Calculated properties

According to DFT (PBE), monoclinic HfO2 ((100) plane strained biaxially by -1.5%) has a strain perpendicular to the (100) plane of 1.106 %.
At the DFT (PBEsol) level, tetragonal Cr4CuO8Zn (space group No. 119) ((100) plane strained biaxially by +3.6%) (remark: doubtful) shows a strain perpendicular to the (100) plane of -3.537 %.
At the DFT (PBE) level, stannite Cu2S4SnZn ((100) plane strained biaxially by +0.8%) (remark: doubtful) shows a strain perpendicular to the (100) plane of -1.137 %.